DFT results

[DFT-HSE06] tetragonal Fr₃Ca₂Cl₇ in I4/mmm, tetragonal: calculated direct band gap = 6.39 eV, bandgap calculated with spin–orbit coupling (SOC) = 6.25 eV, calculated min. direct gap (incl. SOC) = 6.28 eV
[DFT-r2SCAN] orthorhombic Cu₅ZnAl in Cmcm, orthorhombic: interband ε_2 at 0.5 eV = 68, interband ε_2 at 0.75 eV = 55, interband ε_2 at 1 eV = 46, interband ε_2 at 1.25 eV = 27, interband ε_2 at 1.5 eV = 20, interband ε_2 at 2 eV = 9.0
[DFT-r2SCAN] orthorhombic Lu₃GaSe₂ in Immm, orthorhombic: nearest-neighbour Lu–Ga distance = 2.79 Å, nearest-neighbour Lu–Se distance = 2.84 Å
[r²SCAN+U] triclinic CoCrF₆ in P-1, triclinic: bandgap pressure coefficient α_P = 3.4 meV/GPa, calculated band gap volume deformation potential = -0.13 eV, calculated volume deformation potential of the minimum direct band gap = 0.22 eV, logarithmic volume derivative of the magnetic moment = 0.00, K = 39.3 GPa